First-principles data

r2SCAN+rVV10 predicts that 1T-HfSe2 monolayer, free-standing, with one top-side Se point vacancy and one Ga atom (adsorption site on approach from below) has a Bader charge of Ga of 0.62 e, a Hirshfeld-partitioned spin magnetization on Ga of 0.00 Bohr magnetons, a M_tot of 1 Bohr magnetons and a shortest gallium–selenium distance of 2.78 angstrom.
transition-state theory on r2SCAN+rVV10 predicts that the reaction MoO2Cl2 → MoOCl2* + O* at a full inhibitor layer of acetic acid (bound by AcOH → C2H3O2* + ½ H2; 7.6 per nm²), less one molecule per cell, on clean ruthenium (0001) surface (1.57 nm² periodic slab, gas held at 10 Pa) (remark: not checked against measurements; an unconfirmed saddle; the adsorbed precursor is ionized, so this holds only at about one per cell; the product can fall back, so it assumes a further step that takes 1 s; with estimated vibrations) has a log10(net TOF / s⁻¹) at 250 °C, without competing reactions of -9.4, a log10(net TOF / s⁻¹) at 400 °C, without competing reactions of -10.3 and a log10(net TOF / s⁻¹) at 550 °C, without competing reactions of -10.9.
HSE06 on r2SCAN geometries gives an In atom (neighbours O at 2.08, 2.09, 2.14 and 2.31 Å; H at 2.07 Å; nearest metal Ga at 2.95 Å; 1.93 Å from the defect) at an O vacancy holding one H (charge 0; as H on metal; the missing O was bonded to 1 In and 2 Ga; nearest metals Ga at 1.9 Å, In at 1.9 Å, Ga at 2.1 Å, Ga at 3.1 Å and Ga at 3.6 Å) in amorphous oxide with a metal composition of In:Ga:Zn = 2:3:1 (remark: a learned potential made the glass; this form is never the stable one in HSE06) a spin-up minus spin-down s-electron count in the atomic PAW sphere of 0.051 electrons, a p spin population ρp inside the atom's PAW sphere of 0.029 electrons and a d contribution to the atomic spin moment inside the PAW sphere of 0.008 electrons.
r2SCAN+rVV10 gives 1,3-butadiene adsorbed on hydroxylated α-Al2O3(0001), with 15.3 bridging OH per nm² (molecularly adsorbed at 0.73 per nm²) (remark: not checked against measurements) a binding energy to the surface (negative if bound) of -0.48 eV.
LAK predicts that TaBe3 (R-3m) (r2SCAN structure) has a vF (Fermi-surface average) of 5.17 ×10⁵ m/s.
ωB97M-V/SMD//B3LYP-D4 gives the oxidation of Ge(GeH3)(SiH3)(OH)-GeH3 (a cluster analogue of SiGe) at its Ge-Ge linkage by H2O2 in aqueous media (extra explicit H2O: 3, etchant: 1 mol/L, reaction type: multistep oxidation) (remark: this method missed its lab check; in ωB97M-V/SMD it lies below a neighboring minimum, so is no barrier from that side) a G(TS1) − ΣG(isolated reactants) at 25 °C (Ge–O bond formation and 3 H transfers) of 107.9 kJ mol⁻¹.
LC-ωPBE-D3(BJ)/SMD//B3LYP-D4 gives the aqueous cleavage of the Ge-Si bond of Ge(OSiH3)3-SiH3 (a cluster model of SiGe under its native oxide) by F⁻ (3 additional explicit H₂O, etchant at 1 mol L⁻¹, associative reaction path) (remark: this method missed its lab check; no saddle was found, so a constrained structure stands in for it; in ωB97M-V/SMD it lies below a neighboring minimum, so is no barrier from that side) a ΔG‡(TS1) vs. separated reactants (Ge–F formation, 25 °C) of 32.0 kJ mol⁻¹.
PBEsol gives wurtzite GaN doped with 16.7% Lu on the cation sites ((0001) film, εxx = εyy = +3%, single SQS cell (Ga40Lu8N48)) (remark: the same calculation in r2SCAN+rVV10 missed its lab check) an optical dielectric constant normal to the c-axis of 6.38 and a high-frequency relative permittivity ε∞ along c of 6.47.
HSE06 gives Ir on Si's site in β-Si3N4 (P63/m) a ZPL of the conduction-band-to-defect transition (initial charge state 0) of 3.02 eV, an E_rel (e⁻ capture at q = 0) of 0.73 eV, an average phonon energy for electron capture in charge state 0 of 106 meV, a Huang–Rhys factor (lower bound) for electron capture in the 0 charge state of 6.8, a classical ΔEb for nonradiative electron capture at charge 0 of 1.80 eV and a PL peak position for radiative electron capture by the 0 charge state of 2.29 eV.
harmonic transition-state theory on RPBE//rev-vdW-DF2 predicts that SiHCl3(a) → SiCl3(a) + H(a) on the Si-terminated (111) face of NiSi2 has a log10 of the reverse rate coefficient in s⁻¹ per surface site at 300 °C, for unit coverages of the reacting species of 1.9 and a log10 of the reactive sticking probability at 300 °C of -11.5.
r2SCAN+rVV10 predicts that the band of the symmetric Si-Cl stretch of Cl bonded to Si (mixed with the motion of the slab's own bonds; Si-Si stretch of Si bonded to three Cl and Si; one mode per cell) at the reacting site after the step SiCl2(g) + Cl* → SiCl3* (at a surface Si atom) on Si(001)-(2×1):Cl surface (simulation cell of 2.4 nm²) (remark: the product may have lower forms; less sure, as it couples to atoms that were held) has a wave number (harmonic) of 397 cm^-1.
ωB97M-V/SMD//B3LYP-D4 predicts that Si(CH3)(OH)2–OSi(OH)3 + HF2⁻(aq) (Si–O cleavage, low-k SiCOH cluster model) (3 additional explicit H₂O, etchant at 1 mol L⁻¹, associative reaction path) (remark: this method missed its lab check) has an electronic energy of the pre-reaction complex with respect to the separated reactants of -76.8 kJ mol⁻¹, an electronic energy of TS1 (Si–F bond formation and H transfer) relative to the separated reactants of -31.3 kJ mol⁻¹, a ΔEel (separated reactants → INT1 adduct) of -36.1 kJ mol⁻¹, an electronic energy ΔE of the second TS (transfer of H) measured from the separated reactants of -33.2 kJ mol⁻¹, a relative electronic energy of the second intermediate (adduct, separated reactants set to zero) of -41.6 kJ mol⁻¹ and a TS3 electronic energy (Si-O bond breaks, vs. free reactants) of -39.1 kJ mol⁻¹.